First-principles data

## aqueous [Pt(C6H5N3)(OH)4(H2O)] complex, octahedral, singlet, ligand bound by 1 ring N, protonated at ring N; ligand, in any protonation state: benzotriazole
B3LYP-D4/C-PCM with no outer waters results
bond length from Pt to the ligand's ring N: 2.053 Å
shortest bond length from Pt to hydroxide: 1.964 Å
longest bond length from Pt to hydroxide: 2.019 Å
bond length from Pt to water: 2.111 Å